## alpha-cristobalite SiO2 (101) surface carrying 4.9 × 10¹⁴ single silanols/cm², band of the rock of CH3 bonded to N (the 2nd highest in wavenumber of 3 such; one mode per cell) at the reacting site after the step O-H* + Mo(NtBu)2(NMe2)2 → O-Mo(NtBu)2(NMe2)* + HNMe2, slab model with a cell area of 1.6 nm²
DFT-PBEsol results
remark: not checked against measurements; the product may have lower forms; rough, from few k-points
infrared intensity (per cell, summed over both in-plane directions): 2.5 km/mol

## Ir atom inserted into amorphous Ru70Ta30, optimized from starting points in the largest free-volume pockets, avg. over sites
DFT-r2SCAN results
remark: not checked against measurements; a learned potential made the glass
solution energy (against bulk Ir): -0.36 eV
solution energy at the easiest hop's saddle (against bulk Ir): 1.58 eV

## rearranged form of amorphous InGaZnO4 with OH, after adsorbing 5.2 HCl per nm², removal of one surface atom as H2O(g), 1.16 nm² cell
r2SCAN+rVV10 results
remark: not checked against measurements; a rebuilt layer, which a real surface needn't reach; an upper bound; one patch of a glass that a learned potential made
removal energy (at the easiest site found, with any ligands taken from the surface): 0.80 eV

## OH-terminated monoclinic HfO2(-111) (2.3 terminal and 2.3 bridging OH nm⁻²), reaction OH* + aniline → NHPh* + H2O, 1.31 nm² periodic slab model
r2SCAN+rVV10 results
length of the new Hf-N bond in the product: 2.11 Å